First-principles data

Task: estimate the SevenNet-0 (machine-learned potential) result for a silicon atom occupying an arsenic lattice site in orthorhombic As1 Cu1 Se1 [No. 62] (1 in 8).
Answer: substitution energy -0.2 eV

Task: estimate the r²SCAN result for neutral hydrogen at an interstitial site in trigonal Al3 Ga2 Ru1 Sc3 [No. 157] (27-atom cell, from the pure elements) (remark: doubtful: a label or description may not fit the structure that was computed).
Answer: formation energy -0.3 eV

Task: estimate the r²SCAN+D3(BJ)-ATM result for a ruthenium atom occupying a zinc lattice site in kesterite copper zinc germanium sulfide [No. 82] (1 in 4).
Answer: net spin moment of the cell 2 μB and largest spin moment on one atom 1.232 μB

Q: What does optB86b-vdW give for Ta substituting for Nb in NbPt5Pd2 [I4/mmm] (1 in 5)?
A: The density of states within about 0.4 eV of the Fermi level is 0.870 states/eV per atom.

Q: What does GGA-PBEsol give for a (11-20)-oriented surface of hexagonal C1 Ti2 V1 [No. 194] (7.3 Å film)?
A: The work function is 3.4 eV.

Task: estimate the GGA-PBEsol result for cubic Ta1 W7 [No. 200].
Answer: Poisson's ratio (Hill average) 0.316

Q: What does vdW-DF3-opt1 give for a neutral nitrogen vacancy (site 1 of 3) in trigonal Al5 As3 B1 N3 [No. 156] (48-atom cell)?
A: The density of states within about 0.4 eV of the Fermi level is 0.136 states/eV per atom.

Task: estimate the PET-OMat-S (machine-learned potential) result for tetragonal Fe1 Ga1 Mn1 [No. 107].
Answer: bulk modulus 124 GPa

Task: estimate the r²SCAN result for a (11-20)-oriented surface of trigonal Mo2 Ni1 Ru3 [No. 156] (6.8 Å film).
Answer: work function 4.2 eV

Task: estimate the GGA-PBEsol result for a (11-20)-oriented surface of rhombohedral lithium azide [No. 166] (8.1 Å film).
Answer: surface energy 0.2 J/m2

Q: What does GW (G₀W₀@HSE06) give for a titanium atom occupying a zinc lattice site in wurtzite zinc sulfide (1 in 18)?
A: The theoretical widest gap near the Fermi level is 2.299 eV and the theoretical gap between filled and empty levels is 1.485 eV.
When undoped ZnS (2H, P63mc) is measured, the band gap is 3.91 eV (2 K, gap at Gamma).

Q: What does PBEsol+DMFT give for the (100) surface of SrRh2Sn2 [I4/mmm] (8.8 Å film)?
A: The largest lasting moment of a d shell in the paramagnet is 0.070 μB, the largest instantaneous moment of a d shell is 1.139 μB and the mass enhancement of the quasiparticles is 1.086.

Task: estimate the DFT-LDA result for In substituting for Zn (site 3 of 3) in Zn3Mo2O9 [P21/m] (1 in 6).
Answer: theoretical widest gap near the Fermi level 2.706 eV and theoretical gap between filled and empty levels 0.000 eV

Q: What does HSE give for a (010)-oriented surface of orthorhombic Co3 Ni2 Pt3 [No. 71] (9.3 Å film) (remark: doubtful: the cells may be in different spin or electronic states, so their differences needn't come from the stated change)?
A: The density of states within about 0.2 eV of the Fermi level is 0.271 states/eV per atom, the spin polarisation near the Fermi level is -13.39 % and the largest spin moment on one atom is 2.464 μB.

Q: What does PET-MAD-S 1.6 (machine-learned potential) give for a tungsten atom occupying a hafnium lattice site in AlB2-type hafnium diboride (1 in 8)?
A: The substitution energy is 2.2 eV.

Q: What does HSE give for a (010)-oriented surface of monoclinic K2 Pb1 Se4 Sn2 [No. 12] (6.2 Å film)?
A: The theoretical smallest direct gap is 1.681 eV.